According to r²SCAN, a (111̄)-oriented lanarkite-type Pb₂MoO₅ surface has an ionization potential of 5.26 eV.
At the r²SCAN+rVV10 level, Pb2CoWO6 [C2/m] shows a largest atomic moment of 2.58 μB, a magnetisation of 0.00 T and a lead of parallel spins over the best other order of -15 meV per magnetic atom.
According to r²SCAN, neutral Va(Zn) in L10 PtZn [P4/mmm] has a change of the net moment by a vacancy of 0.00 μB.
According to HSE06, inverse spinel Zn₂SnO₄ [Imma] has a theoretical least direct gap of 2.82 eV and a theoretical band gap with spin-orbit coupling of 2.82 eV.
At the HSE06 level, Ba2Nd2Fe4O11 [Cmmm] (remark: 4f levels left out) shows a theoretical least direct gap of 3.69 eV.
According to HSE06, AgSbBr4 [C2/c] has a theoretical least direct gap of 2.89 eV.
At the r²SCAN+rVV10 level, a (001)-oriented Ag₂HgSiSe₄ surface [I4̄] (remark: from the mean of two faces 0.9 eV apart; a learned potential puts a cut that couldn't be used 0.13 J/m² lower) shows a semilocal ionisation energy of 4.97 eV and a semilocal electron affinity of 4.18 eV.
At the r²SCAN level, neutral Va(Sc) in Sc₂V₃O₈ [C2/m] shows a change of the net moment by a vacancy of 1 μB.
According to r²SCAN, Mg₄Rh₇Ge₆ [Im3̄m] has a bulk modulus of 146 GPa.
According to r²SCAN, TiNb₂C₂ [C2/c] has a formation energy of -0.70 eV per atom.
At the r²SCAN level, Nb₂Mo [I4/mmm] (treated as non-magnetic) shows a formation energy of -0.10 eV per atom.
According to r²SCAN, a (102̄)-oriented Sc₂Ge₂O₇ surface [P2₁/c] has a surface energy of 0.95 J/m².